DD-RSH-CAM predicts that Sr3TaNbO8 [R3m] has a photon energy at which the absorption coefficient reaches 10 μm⁻¹ of 8.047 eV, a reflectance (589 nm) of 8.158 %, an index of refraction at 589 nm of 1.800, an extinction coefficient at 589 nm of 0.000, an index of refraction at 193 nm of 2.060 and an extinction coefficient at 193 nm of 0.000. r²SCAN predicts that CoAsP [P21/c] has a photon energy at which the absorption coefficient reaches 10 μm⁻¹ of 1.156 eV, a reflectance (589 nm) of 48.32 %, an index of refraction at 193 nm of 1.484 and an extinction coefficient at 193 nm of 2.640. r²SCAN gives SrCaSb2O2Se3 [Cm] a photon energy at which the absorption coefficient reaches 10 μm⁻¹ of 1.612 eV, a reflectance (589 nm) of 42.92 %, an index of refraction at 589 nm of 4.144, an extinction coefficient at 589 nm of 1.606, an index of refraction at 193 nm of 1.743 and an extinction coefficient at 193 nm of 1.391. evGW@r2SCAN predicts that wolframite-type ScTaO4 [P2/c] has a photon energy at which the absorption coefficient reaches 10 μm⁻¹ of 7.036 eV, a reflectance (589 nm) of 11.52 %, an index of refraction at 589 nm of 2.028, an extinction coefficient at 589 nm of 0.000, an index of refraction at 193 nm of 2.563 and an extinction coefficient at 193 nm of 0.000. M06-2X gives Se4TeO [C2] (remark: doubtful) a photon energy at which the absorption coefficient reaches 10 μm⁻¹ of 4.420 eV and an index of refraction at 589 nm of 2.885. r²SCAN gives β-cristobalite-type GeO2 [I-42d] a photon energy at which the absorption coefficient reaches 10 μm⁻¹ of 5.226 eV, a reflectance (589 nm) of 6.167 %, an index of refraction at 589 nm of 1.661 and an extinction coefficient at 589 nm of 0.000. As measured, GeO2 (amorphous) has a refractive index of 1.607 (at 589 nm). PBEsol predicts that Ba4Si3GeN8 [P-4] has a photon energy at which the absorption coefficient reaches 10 μm⁻¹ of 3.061 eV, a reflectance (589 nm) of 21.51 %, an index of refraction at 589 nm of 2.730, an extinction coefficient at 589 nm of 0.000, an index of refraction at 193 nm of 2.376 and an extinction coefficient at 193 nm of 1.622. GW (G₀W₀@r2SCAN) predicts that AgLiCdSiSe4 [I-4] has a photon energy at which the absorption coefficient reaches 10 μm⁻¹ of 3.402 eV, a reflectance (589 nm) of 18.88 %, an index of refraction at 589 nm of 2.536, an extinction coefficient at 589 nm of 0.000, an index of refraction at 193 nm of 2.231 and an extinction coefficient at 193 nm of 1.335. TASK predicts that PbZrO3 [R-3c] has a photon energy at which the absorption coefficient reaches 10 μm⁻¹ of 4.549 eV, a reflectance (589 nm) of 15.42 %, an index of refraction at 589 nm of 2.293, an extinction coefficient at 589 nm of 0.000, an index of refraction at 193 nm of 2.901 and an extinction coefficient at 193 nm of 1.496. Experiment gives PbZrO3 (Pbam) a refractive index of 2.16 (at 589 nm, least principal value). LDA gives ZnTe [C222] a photon energy at which the absorption coefficient reaches 10 μm⁻¹ of 2.134 eV, a reflectance (589 nm) of 44.00 %, an index of refraction at 589 nm of 4.901, an extinction coefficient at 589 nm of 0.428, an index of refraction at 193 nm of 1.047 and an extinction coefficient at 193 nm of 2.290. When ZnTe (F-43m) is measured, the refractive index is 2.71 (at 2060 nm, 298 K). M08-HX gives Na3AsS4 [Pmn2_1] a photon energy at which the absorption coefficient reaches 10 μm⁻¹ of 6.255 eV, a reflectance (589 nm) of 7.478 %, an index of refraction at 589 nm of 1.753, an extinction coefficient at 589 nm of 0.000, an index of refraction at 193 nm of 2.311 and an extinction coefficient at 193 nm of 0.311. B3LYP gives RuOs2P12 [P-1] a photon energy at which the absorption coefficient reaches 10 μm⁻¹ of 3.002 eV, a reflectance (589 nm) of 34.43 %, an index of refraction at 589 nm of 3.840, an extinction coefficient at 589 nm of 0.000, an index of refraction at 193 nm of 2.973 and an extinction coefficient at 193 nm of 3.119. r²SCAN predicts that Rb2Tl4TaNbSe8 [P-42m] has a photon energy at which the absorption coefficient reaches 10 μm⁻¹ of 2.700 eV, a reflectance (589 nm) of 24.32 %, an index of refraction at 589 nm of 2.946, an extinction coefficient at 589 nm of 0.000, an index of refraction at 193 nm of 1.351 and an extinction coefficient at 193 nm of 1.696. SCAN gives ScInCr2O8 [P-3m1] a photon energy at which the absorption coefficient reaches 10 μm⁻¹ of 2.681 eV, a reflectance (589 nm) of 18.80 %, an index of refraction at 589 nm of 2.531, an extinction coefficient at 589 nm of 0.000, an index of refraction at 193 nm of 2.280 and an extinction coefficient at 193 nm of 1.121. PBEsol gives Ag4B4TeSSe6 [P1] a photon energy at which the absorption coefficient reaches 10 μm⁻¹ of 2.335 eV, a reflectance (589 nm) of 35.18 %, an index of refraction at 589 nm of 3.909, an extinction coefficient at 589 nm of 0.154, an index of refraction at 193 nm of 1.995 and an extinction coefficient at 193 nm of 1.985. r2SCAN+rVV10 predicts that CaPbMoO5 [Imm2] has a photon energy at which the absorption coefficient reaches 10 μm⁻¹ of 2.980 eV, a reflectance (589 nm) of 15.52 %, an index of refraction at 589 nm of 2.300, an extinction coefficient at 589 nm of 0.000, an index of refraction at 193 nm of 2.024 and an extinction coefficient at 193 nm of 0.924. M06-SX predicts that Cs2Rb2RhO4 [Cm] has a photon energy at which the absorption coefficient reaches 10 μm⁻¹ of 3.646 eV, a reflectance (589 nm) of 11.00 %, an index of refraction at 589 nm of 1.992, an extinction coefficient at 589 nm of 0.000, an index of refraction at 193 nm of 1.970 and an extinction coefficient at 193 nm of 0.267. HSE06 predicts that Cd2Ge2AsP3 [C2] has a photon energy at which the absorption coefficient reaches 10 μm⁻¹ of 2.353 eV, a reflectance (589 nm) of 35.23 %, an index of refraction at 589 nm of 3.906, an extinction coefficient at 589 nm of 0.227, an index of refraction at 193 nm of 1.809 and an extinction coefficient at 193 nm of 2.574. PBEsol gives Bi2OS2 [Cmc21] a photon energy at which the absorption coefficient reaches 10 μm⁻¹ of 1.991 eV, a reflectance (589 nm) of 46.30 %, an index of refraction at 589 nm of 5.085, an index of refraction at 193 nm of 1.126 and an extinction coefficient at 193 nm of 1.994. PBEsol predicts that CdHfO3 [R-3] has a photon energy at which the absorption coefficient reaches 10 μm⁻¹ of 4.012 eV, a reflectance (589 nm) of 15.02 %, an index of refraction at 589 nm of 2.266, an extinction coefficient at 589 nm of 0.000, an index of refraction at 193 nm of 2.347 and an extinction coefficient at 193 nm of 1.423. r2SCAN0 predicts that SnSbSe3 [R-3] (remark: doubtful: the run may have ended in a false, metastable or unconverged electronic or spin state) has a photon energy at which the absorption coefficient reaches 10 μm⁻¹ of 1.486 eV, a reflectance (589 nm) of 39.87 %, an index of refraction at 589 nm of 4.107, an extinction coefficient at 589 nm of 1.114, an index of refraction at 193 nm of 1.470 and an extinction coefficient at 193 nm of 1.884. evGW0@r2SCAN predicts that Mg2AgGaS4 [Fmm2] has a photon energy at which the absorption coefficient reaches 10 μm⁻¹ of 4.671 eV, a reflectance (589 nm) of 13.81 %, an index of refraction at 589 nm of 2.183, an extinction coefficient at 589 nm of 0.000, an index of refraction at 193 nm of 2.579 and an extinction coefficient at 193 nm of 0.851. GW (G₀W₀@r2SCAN) gives CuAgB2C8N8 [F-43m] a photon energy at which the absorption coefficient reaches 10 μm⁻¹ of 5.159 eV, a reflectance (589 nm) of 6.202 %, an index of refraction at 589 nm of 1.663, an extinction coefficient at 589 nm of 0.000, an index of refraction at 193 nm of 1.837 and an extinction coefficient at 193 nm of 0.626. HSE06 predicts that Mg2Cd3SSe4 [Cm] has a photon energy at which the absorption coefficient reaches 10 μm⁻¹ of 3.470 eV, a reflectance (589 nm) of 17.83 %, an index of refraction at 589 nm of 2.461, an extinction coefficient at 589 nm of 0.014, an index of refraction at 193 nm of 2.354 and an extinction coefficient at 193 nm of 1.659. r2SCAN+rVV10 gives Ge6AsNO8F6 [R3] a photon energy at which the absorption coefficient reaches 10 μm⁻¹ of 2.829 eV, a reflectance (589 nm) of 12.23 %, an index of refraction at 589 nm of 2.076, an extinction coefficient at 589 nm of 0.000, an index of refraction at 193 nm of 1.799 and an extinction coefficient at 193 nm of 0.966. r²SCAN gives Mg2Cd2HgSSe4 [Pm] a photon energy at which the absorption coefficient reaches 10 μm⁻¹ of 2.655 eV, a reflectance (589 nm) of 20.87 %, an index of refraction at 589 nm of 2.636, an extinction coefficient at 589 nm of 0.323, an index of refraction at 193 nm of 2.135 and an extinction coefficient at 193 nm of 1.624. HSE06 predicts that Na2AlBS4 [C2] has a photon energy at which the absorption coefficient reaches 10 μm⁻¹ of 5.361 eV, a reflectance (589 nm) of 14.29 %, an index of refraction at 589 nm of 2.215, an extinction coefficient at 589 nm of 0.000, an index of refraction at 193 nm of 3.439 and an extinction coefficient at 193 nm of 1.457. PBEsol predicts that an iodine dopant on a chlorine site (site 1 of 2) in Cs2NiBrCl5 [I4mm] (5% I) has a photon energy at which the absorption coefficient reaches 10 μm⁻¹ of 1.060 eV, an extinction coefficient at 589 nm of 0.465, an index of refraction at 193 nm of 2.121 and an extinction coefficient at 193 nm of 0.104. v2-sregTM gives arsenopyrite-type RhP2 a photon energy at which the absorption coefficient reaches 10 μm⁻¹ of 1.330 eV, a reflectance (589 nm) of 47.80 %, an index of refraction at 589 nm of 5.099, an extinction coefficient at 589 nm of 1.368, an index of refraction at 193 nm of 1.800 and an extinction coefficient at 193 nm of 2.271. MN12-SX gives ZnCd4Se5 [I-4] a photon energy at which the absorption coefficient reaches 10 μm⁻¹ of 3.031 eV, a reflectance (589 nm) of 20.76 %, an index of refraction at 589 nm of 2.655, an extinction coefficient at 589 nm of 0.207, an index of refraction at 193 nm of 2.062 and an extinction coefficient at 193 nm of 1.988. TASK predicts that BaSiN2 [I-42d] has a photon energy at which the absorption coefficient reaches 10 μm⁻¹ of 3.987 eV, a reflectance (589 nm) of 14.65 %, an index of refraction at 589 nm of 2.240, an extinction coefficient at 589 nm of 0.000, an index of refraction at 193 nm of 2.492 and an extinction coefficient at 193 nm of 0.823. PBEsol gives a neutral silicon vacancy in alpha-cristobalite SiO2 [P4_12_12] (24-atom cell) a photon energy at which the absorption coefficient reaches 10 μm⁻¹ of 1.432 eV, a reflectance (589 nm) of 16.51 %, an index of refraction at 589 nm of 1.078, an extinction coefficient at 589 nm of 0.920, an index of refraction at 193 nm of 1.640 and an extinction coefficient at 193 nm of 0.020.